First-principles data

With HSE06, we obtain for Cd6 Hg2 S7 Se1 (space group P3m1) (lattice parameters set to Pb2Cd6S7Se values) a computed lowest direct band-gap energy E_dir of 0.992 eV and a median photon energy hν for optical transitions of 5.489 eV.